Compound, Symmetry, System, Theory, Remark, Result, experiment
ordered Mg0.75Zn0.25Te, "Pmn21, no. 31", -, r2SCAN+rVV10, -, binding energy of a hydrogen-like donor 46.3 meV; orbital radius of a hydrogen-like donor 19.7 Å; static permittivity that screens a point charge 7.9, -
α-Gd2Si2O7, -, -, an estimate of Ce³⁺'s light (r2SCAN+U ΔSCF and a learned potential's force constants), -, estimated Stokes shift of Ce³⁺ 0.33 eV; estimated width of each of Ce³⁺'s two emission bands at 300 K 234 meV, -
alpha-PbO2-type SnO2, Pbcn, Ru on Sn's site, "r2SCAN, against HSE06's band edges", -, "defect's donor level, below the conduction-band bottom 0.62 eV; defect's deepest level, from the nearer band edge 0.93 eV", -
InAgSiSe4, "I-4, no. 82", (121) surface, r2SCAN+rVV10, may be polar, surface energy 0.7 J/m2, -
RuTiCa2O6, "P21/c, no. 14", -, r2SCAN, -, bulk modulus 193 GPa, -
AlCuOTe, "P4/nmm, no. 129", -, r2SCAN, -, energy of formation -1.1 eV/atom, -
ZrV15P64, C2, -, HSE06, -, computed band gap 0.4 eV, -
Sc7Y8SbO24, "P-1, no. 2", (201) surface, r2SCAN, -, surface energy 1.1 J/m2, -
NiZn15Sn16Sb16As16, P1, -, r2SCAN+rVV10, -, largest atomic moment 0.89 μB; magnetisation 0.00 T; lead of parallel spins over the best other order -6 meV per magnetic atom, -
SnMgAg2S4, "I-42m, no. 121", -, HSE06, -, computed least direct gap 1.70 eV; computed band gap with spin-orbit coupling 1.68 eV; density 4.20 g/cm³; energy above competing phases 14 meV/atom, -
ZnTiNb2O8, P2, -, r2SCAN+rVV10, -, energy of formation -2.9 eV/atom, -
Zn2Ag2TeO6, "C2/m, no. 12", -, HSE06, -, computed least direct gap 2.27 eV; computed band gap with spin-orbit coupling 2.12 eV, -
Al3Ag2Pr, "P6/mmm, no. 191", (21-31) surface, r2SCAN, -, work function 4.1 eV, -
InRu2Pa, "Fm-3m, no. 225", -, r2SCAN, -, surface energy of the lowest termination of the easiest face 1.02 J/m², -
WBi17Y6O36, "P1, no. 1", element: Bi, "r2SCAN, initial state alone", -, mean initial-state estimate of the Bi 4f7/2 binding energy 157.31 eV; range of the initial-state estimates of Bi 4f7/2 over the sites 1.37 eV, -
β-PbO, "Pbcm, no. 57", -, optB86b-vdW, -, computed band gap 2.0 eV, "band gap 2.7 eV (orthorhombic, indirect)"
olivine-type Mg2SiS4, "Pnma, no. 62", spin-paired calculation, r2SCAN+rVV10, -, density 2.46 g/cm³; cohesive energy 4.30 eV/atom, -
AsSe2, "C2/m, no. 12", -, r2SCAN+D4, -, bulk modulus 30 GPa, -
PaAg2, P6/mmm, (0001) surface, r2SCAN+rVV10, -, surface energy 1.8 J/m2, -
Nb7FeLi24O32, "R3m, no. 160", -, HSEsol, -, density 4.04 g/cm³; energy above competing phases 7 meV/atom, -
GaPd4La2Ge3, "P4mm, no. 99", -, r2SCAN, -, shear modulus 36 GPa; Young's modulus 97 GPa, -
V2Te2O9, "Fdd2, no. 43", (010) surface, r2SCAN, -, ionization energy 8.7 eV, -
RaMg2Pt, Cmcm, (010) surface, r2SCAN, -, adsorption energy of H by r2SCAN -0.43 eV; adsorption energy of CO by r2SCAN -1.237 eV; adsorption energy of H less that of CO by r2SCAN 0.81 eV, -
Re2Y, "P63/mmc, no. 194", (10-10) surface, r2SCAN, -, work function 3.1 eV, -